At the DFT (r2SCAN) level, Ti4CN3 (Cmmm) (+2% biaxial strain in the (001) plane) shows a distance from titanium to the furthest atom in its first coordination sphere of 2.211 Å and a relative change in the (001) interplanar spacing of -1.035 %.